First-principles data

1. w-BN (space group P63mc), (11-20) surface, 7.7 Å film: MACE-MPA-0 (machine-learned potential) specific surface energy 2.81 J/m^2
2. RbO₃Br(11-20) (space group R3m), film thickness 6.1 Å: DFT (PBEsol) specific surface energy 0.17 J/m^2
3. TiPdSi₂(010) (space group Pmc2₁), film thickness 14.4 Å: DFT (PBE) specific surface energy 1.29 J/m^2
4. GaAlN₂(100) (space group Pmn2₁), film thickness 4.8 Å: DFT (PBE) specific surface energy 2.02 J/m^2
5. Sc2O3 (space group R3m), (11-20) surface, 5.1 Å film: PW91 (remark: doubtful: it includes the strain energy of another functional's geometry) specific surface energy 1.02 J/m^2
6. MnNiAlSi(110) (space group F-43m), film thickness 4.0 Å: DFT (PBE) specific surface energy 1.24 J/m^2
7. FeB(001) (space group Cmcm), film thickness 7.4 Å: PET-OMat-S (machine-learned potential) specific surface energy 3.03 J/m^2
8. In₂NAs(11-20) (space group P3m1), film thickness 5.8 Å: MACE-MPA-0 (machine-learned potential) specific surface energy 0.39 J/m^2